When MgYScNi2 [I-4m2] is calculated with SevenNet-0 (machine-learned potential), the lowest Γ-point phonon frequency excluding acoustic modes (imaginary reported as negative) is 88.15 cm-1.

When ScAgCd2 [Fm-3m] (+0.8% biaxial strain in the (111) plane) is calculated with PBEsol, the lowest Γ-point phonon frequency excluding acoustic modes (imaginary reported as negative) is 104.3 cm-1.

We ran LC-ωPBE+SOC on Cs4Cd2SnSi [Amm2] (on the lattice of Cs4Zn2SnSi) and found that its lowest Γ-point phonon frequency excluding acoustic modes (imaginary reported as negative) is 37.27 cm-1.

We ran HSEsol on hcp metallic silver (+2% biaxial strain in the (11-20) plane) and found that its lowest Γ-point phonon frequency excluding acoustic modes (imaginary reported as negative) is 63.11 cm-1.

When Hf3ZrCN3 [Pmmm] is calculated with PBEsol, the lowest Γ-point phonon frequency excluding acoustic modes (imaginary reported as negative) is 121.2 cm-1, the electron-phonon coupling parameter is 0.562 and the electronic mean free path at room temperature is 7.343 nm.

When AlB4N5 [I-4] (at 6 GPa) is calculated with PBEsol, the lowest Γ-point phonon frequency excluding acoustic modes (imaginary reported as negative) is 454.7 cm-1, the Tr(κL)/3 at room temperature is 208.0 W m⁻¹ K⁻¹, the κL perpendicular to c at room temperature is 208.4 W m⁻¹ K⁻¹, the phonon thermal conductivity along the c-axis at room temperature is 207.3 W m⁻¹ K⁻¹ and the mean κ_lat of the monoisotopic crystal at room temperature is 224.7 W m⁻¹ K⁻¹.